Computed values

We ran r²SCAN+rVV10 on a gain peak (mostly the symmetric Ge-H stretch of GeH3 bonded to Ge) in the infrared difference spectrum (after less before, reacting groups only, field normal to the surface, 20 cm-1 line width) of the step Ge2H6(g) → Ge2H5* + H* (at two bonded surface atoms (bare Si and bare Si)) on otherwise H-saturated Si(110) surface (slab model with a cell area of 1.3 nm²) (remark: the product may have lower forms) and found that its harmonic wavenumber is 2132 cm-1.
We ran r²SCAN on HSE06 geometries on the Hᵢ–Si_Y complex in cubic yttrium oxide (#206) (S = 1/2 center of charge +1 and roughly C1 symmetry, on the Y site coordinated by 6 O at 2.28 Å on average) (remark: this charge is never the stable one) and found that its net spin on all the H atoms is 0.24 electrons, its net spin on all the O atoms is 0.36 electrons, its net spin on all the Si atoms is 0.37 electrons and its net spin on all the Y atoms is 0.02 electrons.
We ran r²SCAN+rVV10 on rescaled rev-vdW-DF2 geometries on subsurface N_i in ScSi(010) (Sc termination) (axes c < a < b, the most weakly bound atom of an adsorbed layer of 5.2 N atoms/nm² (3 per cell), with the others left on the surface, most stable site up to 2.15 Å deep) (remark: the same calculation in rev-vdW-DF2 missed its lab check on pure metals) and found that its energy relative to N on the surface is 0.44 eV.
When a Ga atom (bonded to 5 O; 3.74 Å from the defect) at an O vacancy (charge +2; the missing O was bonded to 1 In and 2 Ga; nearest metals Ga at 1.7 Å, Ga at 2.3 Å, In at 2.5 Å, Ga at 3.0 Å and Ga at 3.2 Å) in amorphous In-Ga oxide (In:Ga = 1:5) is calculated with r2SCAN (remark: not checked against measurements; a learned potential made the glass; without the cell's charged background, about 0.2 eV higher per unit of positive charge; with the core hole its sign may differ), the initial-state Ga 1s binding-energy shift (relative to its element's mean in the defect-free film) is 0.15 eV and the initial-state Ga 1s binding-energy shift (relative to the same atom without the defect) is -0.33 eV.
When the reaction Mo(NH2)Cl5* → MoCl5* + NH2* on Mo/N-terminated β-Mo2N(001) is calculated with optB88-vdW//rev-vdW-DF2 (remark: the same calculation in rev-vdW-DF2 missed its lab check; the path may rise further; only an estimate, as no saddle converged; further bonds break past the saddle), the activation barrier from the adsorbed reactant is 0.43 eV.
We ran PBEsol at r²SCAN's lattice on the Si_Zn–Ag_Zn complex in zinc oxide (q = +2, point group C1) and found that its mean distance from Si to 4 O neighbours (for the defect's Si) is 1.672 Å.
When an N atom (in C6H17HfN3; bonded to 2 C and Hf, and to Hf of the surface; N-C 1.48 Å, N-Hf 2.18 Å, N-surface Hf 2.39 Å) of the adsorbed product of the step O-Hf(NMe2)3* + O → O-Hf(NMe2)2(NMeCH2)* + OH (earlier: Hf(NMe2)4 binds at O-H and loses NMe2 as HNMe2) on surface-hydroxylated m-HfO₂(1̄11) (2.3 OH_t and 2.3 OH_br per nm²) (coverage 0.76 × 10¹⁴ cm⁻²) is calculated with PBEsol ΔSCF on r²SCAN+rVV10 geometries (remark: its lab check passed, but had no case like this; the product may have lower forms), the core-level N 1s binding energy (from the vacuum level of the adsorbate-free surface, calibrated to one measured line) is 403.36 eV.
When the Bi_Ge–As_Ge complex in germanium (spin magnetic moments of 0 and 1 μB in charge states +2 and +1, respectively) is calculated with HSE06 (remark: one charge is never the lowest (negative U); the pair isn't bound at some charges; such values missed their lab check), the relaxation energy (charge +2, from the geometry of charge +1) is 0.13 eV, the Huang Rhys factor (charge +2, from the geometry of charge +1) is 10, the effective phonon energy (charge +2, along the +2/+1 configuration coordinate) is 13 meV, the effective phonon energy (charge +1, along the +2/+1 configuration coordinate) is 9 meV and the emission width at 0 K (hole capture at charge +1) is 0.10 eV.
We ran LAK + Landauer transport on Mg at the (11-22)[1-100] symmetric tilt grain boundary in hcp Ru (substituting for Ru, 1.06 solute atoms per nm²) (remark: the same calculation in r2SCAN missed its lab check on pure metals' clean boundaries; may not be converged) and found that its specific resistance added to the clean boundary's is 0.095 fΩ m², its specific resistance is 0.489 fΩ m², its mean electron reflection probability is 45.2 % and its Landauer conductance per area is 0.9243 ×10¹⁵ S/m².
When a Zn atom (bonded to 4 O; 3.07 Å from the defect) at an O vacancy holding one H (charge -1; as H on metal; the missing O was bonded to 3 In; nearest metals In at 1.7 Å, In at 1.7 Å, In at 2.2 Å, Zn at 3.1 Å and Zn at 3.3 Å) in amorphous InGaZnO₄ with a low mass density of 4.75 g cm⁻³ is calculated with LAK on r²SCAN geometries (remark: such values missed their lab check; a learned potential made the glass; it may ionize in a larger cell; metals trap two of the electrons, and in HSE06 such forms are almost never as stable as charge +1), the quadrupole coupling C_Q of ⁶⁷Zn is 10.8 MHz.
We ran RPBE//rev-vdW-DF2 on the elementary step Si(CH₃)₃(N(C(CH₃)(NCH₃))(CH₃))(ads) → Me-amd(ads) + Si(CH₃)₃(ads) on the Co(0001) surface (Me-amd: N,N'-dimethylacetamidinate) (remark: the reactant is unbound in this method, so this means little) and found that its activation barrier from the adsorbed reactant is 1.21 eV.
When an O atom (bonded to 2 Ga and 1 Zn at 1.84 to 2.07 Å) (the lower in coupling of 2 such) in amorphous Ga-Zn oxide (Ga:Zn = 2:1) (defect-free, quenched sample 5) is calculated with HSE06 on r²SCAN geometries (remark: such values missed their lab check; a learned potential made the glass; the sign means little, as η is near 1), the quadrupole coupling C_Q of ¹⁷O is 4.50 MHz.